Calculated properties

Compound; Symmetry; Method; D_calc [g/cm3]; Energy relative to competing phases [meV atom⁻¹]; E_coh [eV per atom]
LuOF; I4₁md, #109; DFT (r2SCAN); 7.11; 217; 6.61